First-principles data

Crystal  Space group  Case  Functional  Remark  E_strained − E_unstrained [meV atom⁻¹]
MoNiAl2  Fm-3m  +3% biaxial strain in the (001) plane  r2SCAN  doubtful  16.58